Calculated properties

| crystal | space group | system | method | D(E) averaged from about 0.4 eV below to about 0.4 eV above EF [states/eV per atom] |
|---|---|---|---|---|
| HfZr2N3 | P-6m2 | +1% biaxial strain in the (0001) plane | SCAN | 0.227 |
| TaHfVC3 | P-3m1 | ordering with P-3m1 symmetry, 17% of pairs unlike | DFT-PBEsol | 0.365 |